Calculated properties

Br2 Cl4 Tl4 Zn1 (Pmn2₁); r2SCAN+rVV10; magnetic moment per atom 0.00 Bohr magnetons per atom
LiMg2CoO4 (Cmmm); r2SCAN+rVV10; magnetic moment per atom 0.00 Bohr magnetons per atom